DFT results

MACE-MPA-0 (machine-learned potential) gives tetragonal Rb2SCl4IBr (space group I4mm) a ΔHf of -1.01 eV atom⁻¹. r²SCAN predicts that monoclinic CaLuLiS3 (space group C2/m) has a ρ_calc of 4.299 g/cm^3, a mean nearest-neighbor separation of 2.614 angstrom, an a-axis length of 16.51 angstrom, a lattice constant b of 3.816 angstrom, a c-axis lattice parameter of 8.049 angstrom and a ∠(a, c) of the conventional cell of 104.3 °. LDA predicts that rhombohedral SnSi3 (space group R3m) (ε_biax = +1.6% in the (0001) plane) has a computed energy band gap of 0.15 eV. rev-vdW-DF2 predicts that orthorhombic V5Pt (space group Cmmm) (at the lattice parameters of Ta5Pt) has a net magnetic moment μ of 0.00 μ_B/atom.